At the PBEsol level, the (11-20) surface of BaSrNCl (space group R3m) (3.9 Å film) shows an E_vac − E_CBM of 1.42 eV. At the AM05 level, a Sb atom occupying a Se lattice site (site 2 of 2) in Pb8 S1 Se6 Te1 (space group Cmmm) (1/12 substitution) shows a theoretical HOMO-LUMO energy gap ΔEHL of 0.000 eV. At the HSE12s level, Ta4NbFe (space group C2/m) (remark: doubtful) shows an average volume per atom of 17.5 Å^3/atom. According to SevenNet-l3i5 (machine-learned potential), a Ga atom occupying a Zn lattice site in Hg1 Mg2 Te4 Zn1 (space group P-4m2) (1/4 substitution) has a substitution energy of 0.55 eV. According to r2SCAN, the (110) surface of ZrIrPdAl (space group F-43m) (9.0 Å film) has a γ_surf of 1.58 J m⁻². According to LDA, neutral Te on the Pt site (next to 3 Se and 3 Te) in Pt1 Se1 Te1 (space group P-3m1) (36 atoms per supercell, pure elements as reference) (remark: doubtful: it includes the strain energy of another functional's geometry) has a formation enthalpy of 1.41 eV. According to LDA, Ba1 Ir1 Zr1 (space group P4/nmm) has a theoretical band-gap energy of 0.00 eV. According to MACE-MPA-0 (machine-learned potential), inverse perovskite Sr3GeO (space group Pnma) has an E_form of -1.48 eV atom⁻¹. At the r2SCAN level, Ga substituting for Cd in RuCd2C6N6 (space group P-31m) (1 in 6) shows a theoretical largest gap near EF of 2.383 eV and a theoretical HOMO-LUMO energy gap ΔEHL of 0.333 eV. At the PBEsol level, Cs2 Fe4 P1 Sb3 (space group Amm2) (remark: doubtful: the cell and its end members may not have kept one structure) shows an energy relative to the composition-weighted average of CsFe2P2 and CsFe2Sb2 in their I4/mmm forms of 46.93 meV atom⁻¹. At the HSE06 level, Rh5 Ru4 (space group I4/mmm) shows a DOS within ~0.4 eV of EF of 0.742 states/eV per atom. According to MACE-MPA-0+D3(BJ) (machine-learned potential), Cd1 Mg1 O6 Zn4 (space group Cm) has an average volume per atom of 12.7 Å^3/atom. At the HSE06 level, I1 O2 Pb1 Sb1 (space group Cmcm) shows a bulk modulus of 44 GPa. According to r²SCAN+D3(BJ), Zn substituting for Ga (site 1 of 4) in Mg2Ga9Al (space group P4/mmm) (1 in 18) has a DOS within ~0.4 eV of EF of 0.341 states/eV per atom. At the PBEsol level, Mg1 Pb2 Se5 Sn2 (space group Imm2) shows an average volume per atom of 26.2 Å^3/atom. At the PBEsol+DMFT level, a Sb atom occupying a vanadium lattice site in Se8 Ta1 V2 W1 (space group Imm2) (1/4 substitution) shows a maximum PM-phase persistent d-shell moment of 0.755 μ_B and a largest instantaneous d-shell magnetic moment of 1.960 μ_B.